Simulation summary

formula	symmetry	case	method	remark	result
Ga₂AlN₂As	Pm, no. 6	-	mBEEF	-	N(E) within ~0.4 eV of E_F 0.065 states/eV per atom
Zr₆C₃N₂	C2/m, no. 12	-	OFR2	-	N(E) within ~0.4 eV of E_F 0.311 states/eV per atom
NbAu2	P6/mmm	-	HSE06	-	N(E) within ~0.4 eV of E_F 0.253 states/eV per atom
CrAl3	I4/mmm	Sb substituting for Cr, 1 in 8	HSE06	-	N(E) within ~0.4 eV of E_F 0.263 states/eV per atom; spin polarization ratio near the Fermi energy -4.11 %; total magnetization of the cell 3.549 μB; largest single-site spin moment (m_max) 3.582 μB
TaNb₃Mo₄	Pmmm, no. 47	neutral Mo vacancy (next to 6 Nb and 2 Ta), 32-atom supercell	HSE06	-	N(E) within ~0.4 eV of E_F 0.658 states/eV per atom
Pd₅Sn	R32, no. 155	Au substitutional on Pd (next to 10 Pd and 2 Sn), substituted fraction x = 1/20	r2SCAN+SOC	-	N(E) within ~0.4 eV of E_F 0.633 states/eV per atom
Hf₄CuGa	P4/mcc, no. 124	neutral Hf vacancy, 24-atom supercell	HSE12s	-	N(E) within ~0.4 eV of E_F 0.758 states/eV per atom
CaCu₄In₈	C2/m, no. 12	neutral In vacancy (site 4 of 4), 26-atom supercell	r2SCAN+D4	-	N(E) within ~0.4 eV of E_F 0.317 states/eV per atom
Mg5Zn	R32	neutral Mg-on-Zn antisite, 48-atom cell	HSE03	doubtful	N(E) within ~0.4 eV of E_F 0.299 states/eV per atom
AuSb₄Te₇	P3̄m1, no. 164	Bi substitutional on Sb (site 2 of 2), substituted fraction x = 1/12	vdW-DF2	doubtful: the cells may differ in a second way, such as a distortion that only some of them made, so their differences needn't come from the stated change	N(E) within ~0.4 eV of E_F 0.470 states/eV per atom
L12 TiPt₃	-	Cr substitutional on Ti, substituted fraction x = 1/8	HSE06	doubtful	N(E) within ~0.4 eV of E_F 0.319 states/eV per atom
Sr₂Pt₃GaSi₄	C222, no. 21	Ge substitutional on Si (site 1 of 3), substituted fraction x = 1/12	r2SCAN-L	-	N(E) within ~0.4 eV of E_F 0.374 states/eV per atom
FeIr₄ZnGa₂	P4/mmm, no. 123	Sn substitutional on Ga (site 1 of 2), substituted fraction x = 1/8	PBEsol	doubtful: the average over energy may be far from the value at the Fermi level itself, and can even change the other way	N(E) within ~0.4 eV of E_F 0.472 states/eV per atom; spin polarization ratio near the Fermi energy -43.54 %
ZrTiTa₂N₄	Pmm2, no. 25	-	LDA	-	N(E) within ~0.4 eV of E_F 0.373 states/eV per atom
TaZn₃	P4/mmm, no. 123	Ga substitutional on Zn (next to 4 Ta and 8 Zn), substituted fraction x = 1/24	LDA	-	N(E) within ~0.4 eV of E_F 0.293 states/eV per atom
Fe₇Ga₃	P1̄, no. 2	Cd substitutional on Ga (next to 12 Fe), substituted fraction x = 1/9	r²SCAN	doubtful: it relaxed to a cell whose proportions differ from the given one's by over 8%	N(E) within ~0.4 eV of E_F 0.502 states/eV per atom; spin polarization ratio near the Fermi energy -36.10 %; total magnetization of the cell 53.35 μB; largest single-site spin moment (m_max) 2.747 μB
Co₄IrPtCu₄Al₆	Fmm2, no. 42	-	PBEsol	-	N(E) within ~0.4 eV of E_F 0.542 states/eV per atom; energy relative to the composition-weighted average of Co₂PtCu₂Al₃ and Co₂IrCu₂Al₃ in their Pmm2 forms 2.569 meV/atom
Sr₂Au₄Ge₃Sb	C222, no. 21	La substitutional on Sr, substituted fraction x = 1/6	WC	-	N(E) within ~0.4 eV of E_F 0.372 states/eV per atom
ScPt₄In₃	C2/m, no. 12	-	HSE06	doubtful: the cells may differ in a second way, such as a distortion that only some of them made, so their differences needn't come from the stated change	N(E) within ~0.4 eV of E_F 0.288 states/eV per atom
Zr2PtGe2	C2/m	-	vdW-DF3-opt2	-	N(E) within ~0.4 eV of E_F 0.480 states/eV per atom
Hf₂Cu₂GeSiBi₂	P4̄m2, no. 115	-	LDA	-	N(E) within ~0.4 eV of E_F 0.301 states/eV per atom
D022 VAl₃	-	Co substitutional on vanadium, substituted fraction x = 1/9	r²SCAN	-	N(E) within ~0.4 eV of E_F 0.277 states/eV per atom
TiMo₃S₇Te	P3m1, no. 156	Ta substitutional on Mo (site 3 of 3), substituted fraction x = 1/9	r2SCAN+rVV10	-	N(E) within ~0.4 eV of E_F 0.262 states/eV per atom; spin polarization ratio near the Fermi energy 25.50 %; total magnetization of the cell 1.86 μB; largest single-site spin moment (m_max) 0.457 μB
TaNbCo	Fmmm, no. 69	Ir substitutional on Co, substituted fraction x = 1/12	r2SCAN+rVV10	-	N(E) within ~0.4 eV of E_F 0.888 states/eV per atom